Computed values

gaseous MoCl(PMe3)2⁺ (quintet, cation of: chlorobis(trimethylphosphine)molybdenum) was studied in ωB97X-D3(BJ), where its ZPE equals 6.324 eV.
Within r2SCAN on r2SCAN+rVV10 geometries, one HF molecule in threefold-coordinated (sp²) amorphous BN (most favorable site in one cell, center to nearest glass atom 2.47 Å before insertion, shortest contact after insertion 1.52 Å for H–N) (remark: not checked against measurements; the glass is a bond-switching model; for the intact gas, which may also react with the glass) is found to have a solution energy (relative to the free gas, negative if bound) of -0.46 eV.
the gas-phase ion-pair formation e⁻ + InMe3(py) → InMe3⁻ + pyridine⁺ + e⁻ (py: pyridine) was studied in ωB97M-V//ωB97X-D3(BJ) (remark: not checked against measurements), where its thermochemical threshold at 0 K equals 9.64 eV.
Al_Mo–V_Mo defect complex in Al<sub>8</sub>Mo<sub>3</sub> [C2/m, #12] (β = 101°) was studied in PBEsol (remark: the same calculation in r2SCAN missed its lab check on diffusion in compounds; a lower path may exist; the path runs obliquely to this direction), where its c-axis migration barrier equals 5.32 eV, its activation enthalpy for diffusion parallel to c, ΔH<sub>f</sub> + ΔH<sub>m</sub>, at stoichiometry and 300 °C equals 8.54 eV and its activation energy for c-axis migration, measured from the lowest-lying metastable configuration on the path equals 4.75 eV.
Within r2SCAN on r2SCAN+rVV10 geometries, a Pca2_1 Hf<sub>0.5</sub>Zr<sub>0.5</sub>O<sub>2</sub> (010) slab in vacuum (4 cation layers) (bare faces, alternately stacked Hf and Zr planes, polar direction parallel to c) (remark: not checked against measurements) is found to have a specific surface energy (mean of both faces) of 1.94 J/m², an energy difference E − E<sub>m</sub> (m: bulk monoclinic P21/c phase) of 860.4 meV per cation, a bulk energy of the parent phase with respect to monoclinic P21/c bulk of 54.6 meV per cation and an absolute value of the vacuum-level discontinuity across the film of 0.00 eV.
pentavanadium trisilicide [I4/mcm, #140] was studied in optB88-vdW//rev-vdW-DF2, where its heat of formation at 298 K from harmonic phonons equals -0.493 eV/atom.
the gas-phase reaction ScH3 → ScH2 + H was studied in a collision-limit estimate on r2SCAN-D4//PBE0-D3(BJ) (remark: not checked against measurements), where its upper bound on log10(k∞/s⁻¹) at 200 °C equals -15.1, its upper bound on log10(k∞/s⁻¹) at 300 °C equals -9.6 and its upper bound on log10(k∞/s⁻¹) at 400 °C equals -5.7.
loss of the (CH<sub>3</sub>)<sub>3</sub>CN ligand from adsorbed Mo((CH<sub>3</sub>)<sub>3</sub>CN)Cl<sub>2</sub>, giving MoCl<sub>2</sub>* + (CH<sub>3</sub>)<sub>3</sub>CN*, on Mo(110) was studied in optB88-vdW//rev-vdW-DF2 (remark: this method puts whole depositions too far uphill; a bond is so stretched that an adsorbate may be little more than its pieces), where its surface reaction energy ΔE, each adsorbate in its own cell equals -0.93 eV.